Calculated properties

MoW₂NbSe₈ (space group Pmm2) by rev-vdW-DF2 => energy of formation -0.7 eV/atom
wurtzite AlSb (space group P6₃mc), uniaxial strain ∥ [0001]: -2.25%, transverse dimensions constant by r2SCAN => mean distance to the nearest neighbour 2.649 Å, shortest distance from Sb to its first shell of neighbours 2.649 Å, longest distance from Sb to its first shell of neighbours 2.660 Å
Zn₄SSeTe₂ (space group P4̄2m) by r2SCAN (remark: without LO-TO splitting) => top optical phonon 267 cm-1
NiPdFe₂ (space group P3m1), at a pressure of 10 GPa by PBEsol => lattice constant a 2.545 Å, lattice constant c 8.261 Å, density 9.918 g/cm³, mean distance to the nearest neighbour 2.474 Å, shortest distance from Pd to its first shell of neighbours 2.545 Å, longest distance from Pd to its first shell of neighbours 2.603 Å
GeBi₂SeTe₃, free-standing 2D crystal by rev-vdW-DF2 (remark: doubtful) => electron affinity 5.4 eV
W4SeS7 (space group R3m), -1% biaxial strain in the (0001) plane by SevenNet-l3i5+D3(BJ) (machine-learned potential) => energy relative to the unstrained cell 2.994 meV/atom, mean in-plane stress, positive in tension -2.789 GPa
In4GaAlAs6 (space group P3m1) by LDA (remark: without LO-TO splitting) => top optical phonon 357 cm-1
ordered Zn₃Sb₁.₅As₀.₅ (space group R3̄m) by r2SCAN+D4 => density of states within about 0.2 eV of the Fermi level 0.267 states/eV per atom